formula  space group  method  remark  mixing energy relative to ZrNi$_{2}$ and ZrIr$_{2}$ in the Fd$\bar{3}$m structure [meV/atom]
orthorhombic IrNiZr  Imma  LDA  doubtful: it includes the strain energy of another functional's geometry  -91.19